{"compound": "hexagonal NiAl6Si2", "space_group": "#189", "method": "r2SCAN", "distance between the nearest nickel and aluminum atoms [Å]": 2.45, "distance between the nearest aluminum and silicon atoms [Å]": 2.51}
{"compound": "orthorhombic Ba4NiZn3", "space_group": "#25", "method": "r2SCAN", "distance between the nearest nickel and zinc atoms [Å]": 2.45, "dNN(Zn–Zn) [Å]": 2.62, "distance between the nearest barium and nickel atoms [Å]": 3.07, "distance between the nearest barium and zinc atoms [Å]": 3.30}
{"compound": "LiNpO2(PO4)", "space_group": "P-1", "method": "r2SCAN+U", "distance between the nearest phosphorus and oxygen atoms [Å]": 1.52, "distance between the nearest neptunium and oxygen atoms [Å]": 1.76, "distance between the nearest lithium and oxygen atoms [Å]": 2.01}
{"compound": "monoclinic YPd8Au2", "space_group": "#12", "method": "r2SCAN", "distance between the nearest palladium and gold atoms [Å]": 2.79, "dNN(Pd–Pd) [Å]": 2.79, "distance between the nearest yttrium and palladium atoms [Å]": 2.84}